[DFT (r2SCAN)] monoclinic YCuAl2 (C2/m), tantalum-for-yttrium substitution (TaY) (20-fold site), 1 in every 9 substituted: density of states within about 0.4 eV of the Fermi level = 0.465 states/eV per atom
[DFT (PBEsol)] (110) tetragonal WCrB2 surface (I41md), 5.3 Å thick layer: density of states within about 0.4 eV of the Fermi level = 0.621 states/eV per atom
[DFT (PBEsol)] tetragonal Ca2Ir3PdGe4 (P-4m2): density of states within about 0.4 eV of the Fermi level = 0.510 states/eV per atom
[DFT (r2SCAN)] purple gold (AuAl2), molybdenum-for-gold substitution (MoAu), with 12.5% molybdenum: density of states within about 0.4 eV of the Fermi level = 0.326 states/eV per atom
[rMS-RPBEl] CsCl-type ScPd: density of states within about 0.4 eV of the Fermi level = 0.628 states/eV per atom
[DFT (PBEsol)] cubic NbV2 (Fd-3m), molybdenum-for-niobium substitution (Mo(Nb)), 1 in every 8 substituted: density of states within about 0.4 eV of the Fermi level = 1.198 states/eV per atom
[DFT (PBEsol)] tetragonal Ti5Se4 (I4/m), bismuth-for-titanium substitution (BiTi) (7-fold site), with 20% bismuth: density of states within about 0.4 eV of the Fermi level = 0.763 states/eV per atom
[hybrid DFT (HSE06)] CsCl-type RhIn (Pm-3m), Mg substituting for In, 1 in 16: density of states within about 0.4 eV of the Fermi level = 0.323 states/eV per atom
[vdW-DF3-opt1] MgLa4Zn3 (Pmmm), Sr substituting for La (next to 6 La, 2 Mg and 6 Zn), 1 in 16: density of states within about 0.4 eV of the Fermi level = 0.974 states/eV per atom
[WC] MgRh2Si (P4/mmm): density of states within about 0.4 eV of the Fermi level = 0.351 states/eV per atom
[DFT (r2SCAN)] tetragonal MoRu5Al4 (P4/mmm): density of states within about 0.4 eV of the Fermi level = 0.656 states/eV per atom
[BLYP] monoclinic SnSi3C (Cm): density of states within about 0.4 eV of the Fermi level = 0.258 states/eV per atom
[LDA (VWN)] tetragonal YGaAl2 (P4/mmm), zinc-for-aluminum substitution (ZnAl), 1 in every 16 substituted: density of states within about 0.4 eV of the Fermi level = 0.346 states/eV per atom
[hybrid DFT (HSE06)] Pd2B (Pnnm), Ni substituting for Pd, 12.5% Ni: density of states within about 0.4 eV of the Fermi level = 0.214 states/eV per atom
[DFT (PBEsol)] tetragonal Nb6WPt (I4/mmm), neutral platinum-on-tungsten antisite defect (PtW), supercell of 32 atoms: density of states within about 0.4 eV of the Fermi level = 0.831 states/eV per atom
[rVV10] hexagonal RuI3 (P63/mcm), neutral oxygen interstitial (O(i)), supercell of 24 atoms (remark: doubtful: the cells may differ in a second way, such as a distortion that only some of them made, so their differences needn't come from the stated change): density of states within about 0.4 eV of the Fermi level = 0.747 states/eV per atom
[DFT (r2SCAN)] hexagonal Zr3Nb2Ge3 (P63/mcm), tin-for-germanium substitution (SnGe), 1 in every 12 substituted: density of states within about 0.4 eV of the Fermi level = 0.548 states/eV per atom
[HSE12s] orthorhombic W2IrRh5 (Amm2): density of states within about 0.4 eV of the Fermi level = 0.530 states/eV per atom
[DFT-LDA] tetragonal Sr2CoPdN (P4/mmm), potassium-for-strontium substitution (KSr), 1 in every 12 substituted: density of states within about 0.4 eV of the Fermi level = 0.495 states/eV per atom
[vdW-DF2] trigonal Ti3InS6 (P-3m1), arsenic-for-sulfur substitution (AsS) (site 1 of 3), 1 in every 18 substituted: density of states within about 0.4 eV of the Fermi level = 0.373 states/eV per atom
[optB88-vdW] tetragonal Y2AuZn (P4/mmm): density of states within about 0.4 eV of the Fermi level = 0.761 states/eV per atom
[DFT (PBEsol)] Sc2Au2Zn3 (C2/m), neutral Sc vacancy, 28-atom cell: density of states within about 0.4 eV of the Fermi level = 0.549 states/eV per atom
[DFT (PBEsol)] triclinic Sr2Ni (P-1): density of states within about 0.4 eV of the Fermi level = 0.947 states/eV per atom
[r2SCAN+SOC] CaLaPt4 (F-43m): density of states within about 0.4 eV of the Fermi level = 0.570 states/eV per atom